DFT results

Task: estimate the r2SCAN result for K2PtF6 in P-3m1.
Answer: electron mass (in the ab plane) 2.8 m_e

Q: What does r2SCAN+rVV10 give for MgYbRb₂Sb₂ in P4̄m2, No. 115?
A: The electron mass (in the ab plane) is 0.32 m_e and the electron mass (along c) is 0.46 m_e.

Q: What does r2SCAN+U+rVV10 give for ScFe₂Cl₈ in Cm, No. 8?
A: The electron mass (along c) is 6.7 m_e.

Task: estimate the r2SCAN result for BiPO₄ in P2₁/m, No. 11.
Answer: electron mass (at 7° from the normal to the ab plane) 0.44 m_e, electron mass (at 7° from a) 0.64 m_e and electron mass (along b) 1.5 m_e

Task: estimate the r2SCAN result for RuNd₂NaO₆ in P2₁/c, No. 14.
Answer: electron mass (along b) 2.0 m_e, electron mass (at 16° from a) 8.7 m_e and electron mass (at 16° from the normal to the ab plane) 16 m_e

Q: What does r2SCAN+rVV10 give for Pu₂UTl₂S₆ in C2/m, No. 12?
A: The electron mass (at 14° from the normal to the bc plane) is 4.0 m_e, the electron mass (along b) is 4.7 m_e and the electron mass (at 14° from c) is 12 m_e.

Task: estimate the r2SCAN+rVV10 result for KPt2Te3 in R-3m.
Answer: electron mass (in the ab plane) 0.25 m_e and electron mass (along c) 0.32 m_e

Q: What does r2SCAN give for Ni₃K₂Se₄ in Fddd, No. 70?
A: The electron mass (along c) is 0.96 m_e, the electron mass (along b) is 0.97 m_e and the electron mass (along a) is 1.6 m_e.

Task: estimate the r2SCAN result for BaF₃ in P2₁/m, No. 11.
Answer: electron mass (at 20° from the normal to the bc plane) 1.7 m_e, electron mass (along b) 22 m_e and electron mass (at 20° from c) 30 m_e

Task: estimate the r2SCAN result for Pt₃Ta₂Se₈ in Pbam, No. 55.
Answer: electron mass (along a) 0.32 m_e, electron mass (along b) 0.90 m_e and electron mass (along c) 1.1 m_e

Task: estimate the r2SCAN+rVV10 result for KLiMgCl4 in P21/m.
Answer: electron mass (along [101]) 0.44 m_e, electron mass (along b) 0.45 m_e and electron mass (at 15° from [10−1]) 0.46 m_e

Q: What does r2SCAN+rVV10 give for La₂SrTe₄ in I4̄2d, No. 122?
A: The electron mass (in the ab plane) is 0.75 m_e and the electron mass (along c) is 0.45 m_e.